When Co₈IrZr₃ [R3m] is calculated with r²SCAN, the plasma frequency is 2.15 eV, the rms Fermi velocity is 1.93 ×10⁵ m/s, the resistivity times mean free path is 25.7 ×10⁻¹⁶ Ω m², the lowest plasma frequency is 1.47 eV, the highest plasma frequency is 2.42 eV and the resistivity times mean free path along best axis is 22.8 ×10⁻¹⁶ Ω m². We ran r²SCAN on AgAu₃Ba₃ [Imm2] and found that its plasma frequency is 3.29 eV, its rms Fermi velocity is 4.47 ×10⁵ m/s, its resistivity times mean free path is 22.9 ×10⁻¹⁶ Ω m², its lowest plasma frequency is 3.02 eV, its highest plasma frequency is 3.68 eV and its resistivity times mean free path along best axis is 19.9 ×10⁻¹⁶ Ω m². When CoMgZr [Cmcm] is calculated with r²SCAN, the plasma frequency is 3.81 eV, the rms Fermi velocity is 4.05 ×10⁵ m/s, the resistivity times mean free path is 14.9 ×10⁻¹⁶ Ω m², the lowest plasma frequency is 2.02 eV, the highest plasma frequency is 4.49 eV and the resistivity times mean free path along best axis is 10.7 ×10⁻¹⁶ Ω m². When Ba₃LiO₉Tc₂ [P3̄m1] is calculated with r²SCAN, the plasma frequency is 1.12 eV, the rms Fermi velocity is 1.68 ×10⁵ m/s, the resistivity times mean free path is 73.4 ×10⁻¹⁶ Ω m², the lowest plasma frequency is 0.90 eV, the highest plasma frequency is 1.21 eV and the resistivity times mean free path along best axis is 69.9 ×10⁻¹⁶ Ω m². We ran r²SCAN on CdPd₂Sm₂ [P4/mbm] and found that its plasma frequency is 3.77 eV, its rms Fermi velocity is 4.29 ×10⁵ m/s, its resistivity times mean free path is 16.2 ×10⁻¹⁶ Ω m², its lowest plasma frequency is 3.60 eV, its highest plasma frequency is 3.85 eV and its resistivity times mean free path along best axis is 15.6 ×10⁻¹⁶ Ω m². When Mn₄VZr [R3m] is calculated with r²SCAN, the plasma frequency is 3.23 eV, the rms Fermi velocity is 2.84 ×10⁵ m/s, the resistivity times mean free path is 14.2 ×10⁻¹⁶ Ω m², the lowest plasma frequency is 3.05 eV, the highest plasma frequency is 3.56 eV and the resistivity times mean free path along best axis is 11.9 ×10⁻¹⁶ Ω m². When Ge₂Pd₇Sn [I4/mmm] is calculated with r²SCAN, the plasma frequency is 5.24 eV, the rms Fermi velocity is 7.72 ×10⁵ m/s, the resistivity times mean free path is 14.2 ×10⁻¹⁶ Ω m², the lowest plasma frequency is 5.07 eV, the highest plasma frequency is 5.56 eV and the resistivity times mean free path along best axis is 12.2 ×10⁻¹⁶ Ω m². We ran r²SCAN on In₂Mg₁₅Sr₂ [R3̄m] and found that its plasma frequency is 3.33 eV, its rms Fermi velocity is 5.71 ×10⁵ m/s, its resistivity times mean free path is 27.3 ×10⁻¹⁶ Ω m², its lowest plasma frequency is 3.16 eV, its highest plasma frequency is 3.66 eV and its resistivity times mean free path along best axis is 23.1 ×10⁻¹⁶ Ω m². When Hg₆InNa [Cmmm] is calculated with r²SCAN, the plasma frequency is 5.31 eV, the rms Fermi velocity is 9.56 ×10⁵ m/s, the resistivity times mean free path is 17.6 ×10⁻¹⁶ Ω m², the lowest plasma frequency is 5.20 eV, the highest plasma frequency is 5.44 eV and the resistivity times mean free path along best axis is 17.1 ×10⁻¹⁶ Ω m². We ran r²SCAN on MgPZr [P4/nmm] and found that its plasma frequency is 3.46 eV, its rms Fermi velocity is 7.23 ×10⁵ m/s, its resistivity times mean free path is 29.9 ×10⁻¹⁶ Ω m², its lowest plasma frequency is 0.76 eV, its highest plasma frequency is 4.20 eV and its resistivity times mean free path along best axis is 20.2 ×10⁻¹⁶ Ω m². We ran r²SCAN on YPdB4 [I4/mmm] and found that its plasma frequency is 2.70 eV, its rms Fermi velocity is 3.79 ×10⁵ m/s, its resistivity times mean free path is 27.5 ×10⁻¹⁶ Ω m², its lowest plasma frequency is 2.69 eV, its highest plasma frequency is 2.70 eV and its resistivity times mean free path along best axis is 27.2 ×10⁻¹⁶ Ω m². When AlPt [C2/m] is calculated with r²SCAN, the plasma frequency is 4.99 eV, the rms Fermi velocity is 8.94 ×10⁵ m/s, the resistivity times mean free path is 18.9 ×10⁻¹⁶ Ω m², the lowest plasma frequency is 3.12 eV, the highest plasma frequency is 6.25 eV and the resistivity times mean free path along best axis is 12.2 ×10⁻¹⁶ Ω m².